Simulation summary

| compound | space group | system | method | remark | result |
|---|---|---|---|---|---|
| TaSi2 | P6222 | dissolved Cr, rich limits set by the pure elements or spontaneous vacancies, ignoring other compounds | RPBE on r2SCAN geometries | the same calculation in r2SCAN missed its lab check; this route is in doubt | activation energy for Ta-vacancy-mediated diffusion at equilibrium under Ta-rich conditions, referenced to the most stable site 8.38 eV; activation energy for Ta-vacancy-mediated diffusion at equilibrium under Si-rich conditions, referenced to the most stable site 6.88 eV |
| Ta2C | P-3m1 | dissolved Na, rich limits set by the pure elements or spontaneous vacancies, ignoring other compounds | PBEsol on r2SCAN geometries | the same calculation in r2SCAN missed its lab check | activation energy for Ta-vacancy-mediated diffusion at equilibrium under Ta-rich conditions, referenced to the most stable site 8.35 eV; activation energy for Ta-vacancy-mediated diffusion at equilibrium under C-rich conditions, referenced to the most stable site 7.35 eV |
| tantalum mononitride | P-62m | Pd dissolved, rich limits set by the pure elements or spontaneous vacancies, ignoring other compounds | RPBE on r2SCAN geometries | the same calculation in r2SCAN missed its lab check; may not be converged with the cell's size; this route is in doubt | activation energy for Ta-vacancy-mediated diffusion at equilibrium under Ta-rich conditions, referenced to the most stable site 5.63 eV; activation energy for Ta-vacancy-mediated diffusion at equilibrium under N-rich conditions, referenced to the most stable site 3.67 eV |